Calculated properties

Calculations on Cs1 Ge2 Ni3 Si2 (R-3m, No. 166) with GGA-PBEsol yield a net magnetic moment μ of 0.0 μB/atom.
With BEEF-vdW, on RPBE's structures, we obtain for a (100) slab of titanium tantalum nitride (Ti3TaN4) (Pm-3m, No. 221) (slab: large) a H adsorption energy (BEEF-vdW) of -0.30 eV.
Calculations on Co2MnAl (Fm-3m) with the study of a magnetic slab (r2SCAN) yield a computed band gap of the semiconducting spin channel at the surface of 0.00 eV.
With r2SCAN+U+rVV10, we obtain for B1 F5 Ni1 (P-1, No. 2) a mass density of 3.43 g/cm³ and a formation energy with respect to competing phases of -7 meV/atom.